Computed values

Task: estimate the GGA-PBEsol result for titanium on the indium site (TiIn) in InGa2As3 (I-4m2) (sublattice concentration 1/5).
Answer: total spin moment per cell 0.926 Bohr magnetons and largest local spin magnetic moment μ_spin 0.691 Bohr magnetons

Q: What does r²SCAN give for C substituting for N (site 2 of 8) in Ge5SiN8 (Pm) (1 in 16)?
A: The total spin moment per cell is 1 Bohr magnetons and the largest local spin magnetic moment μ_spin is 0.461 Bohr magnetons.

Q: What does r²SCAN+rVV10 give for a neutral vacancy on the phosphorus sublattice (VP) (site 3 of 6) in Al5InGa2P6As2 (P1) (32-atom host supercell) (remark: doubtful)?
A: The total spin moment per cell is 0.333 Bohr magnetons and the largest local spin magnetic moment μ_spin is 0.046 Bohr magnetons.

Task: estimate the PBE+D4 result for a neutral F interstitial in Li6ZnCl8 (Fm-3m) (30-atom cell).
Answer: total spin moment per cell 1 Bohr magnetons and largest local spin magnetic moment μ_spin 0.511 Bohr magnetons

Q: What does r²SCAN give for a neutral vacancy on the indium sublattice (VIn) (site 1 of 2) in In2Ga2Al3Sb7 (Cm) (42-atom host supercell)?
A: The total spin moment per cell is 0.925 Bohr magnetons and the largest local spin magnetic moment μ_spin is 0.173 Bohr magnetons.

Task: estimate the DFT-LDA result for a neutral vacancy on the phosphorus sublattice (VP) (next to 3 B and 1 Ga) in GaBP2 (R3m) (in-plane biaxial strain of +1%, (0001) orientation (pseudocubic {111}), 28-atom simulation cell) (remark: doubtful).
Answer: total spin moment per cell 0.000 Bohr magnetons and largest local spin magnetic moment μ_spin 0.000 Bohr magnetons

Task: estimate the GGA-PBE result for a neutral Zn vacancy in wurtzite ZnS (P63mc) (under -0.5% of biaxial strain in the (0001) plane, 36-atom cell) (remark: doubtful: the moment doesn't fit the electron count, so bands are partly filled on this k-mesh).
Answer: total spin moment per cell 1.24 Bohr magnetons and largest local spin magnetic moment μ_spin 0.133 Bohr magnetons

Q: What does PBE+D4 give for a neutral vacancy on the indium sublattice (VIn) in InGaSe2 (R3m) (28-atom host supercell) (remark: doubtful: the moment doesn't fit the electron count, so bands are partly filled on this k-mesh)?
A: The total spin moment per cell is 0.510 Bohr magnetons and the largest local spin magnetic moment μ_spin is 0.082 Bohr magnetons.

Q: What does r²SCAN give for Se substituting for Br in RbSn2AsBr2 (P-6m2) (1 in 8) (remark: doubtful: the moment doesn't fit the electron count, so bands are partly filled on this k-mesh)?
A: The total spin moment per cell is 0.639 Bohr magnetons and the largest local spin magnetic moment μ_spin is 0.054 Bohr magnetons.

Task: estimate the vdW-DF-cx result for P substituting for S in RbLaS2 (R-3m) (1 in 14).
Answer: total spin moment per cell 1 Bohr magnetons and largest local spin magnetic moment μ_spin 0.598 Bohr magnetons

Task: estimate the DFT-LDA result for a neutral S-on-Mo antisite (next to 6 S) in Mo2S3Se (P3m1) (24-atom cell) (remark: doubtful).
Answer: total spin moment per cell 0.380 Bohr magnetons and largest local spin magnetic moment μ_spin 0.076 Bohr magnetons

Task: estimate the DFT-LDA result for copper on the magnesium site (CuMg) (site 1 of 3) in MgZnO2 (P3m1) (sublattice concentration 1/9).
Answer: total spin moment per cell 1 Bohr magnetons and largest local spin magnetic moment μ_spin 0.579 Bohr magnetons